Simulation summary

According to PBEsol, SrSnO3 (strontium stannate) (space group C2/m) (remark: without LO-TO splitting) has an ω_max(Γ) of 679 1/cm.